Q: What does PBE0@PBE give for the (010) surface of GaAlN2 (Pmc21) (10.9 Å film)?
A: The computed electronic band gap is 4.29 eV.

Q: What does BLYP give for the (11-20) surface of In2PAs (P3m1) (8.4 Å film)?
A: The EA is 3.73 eV.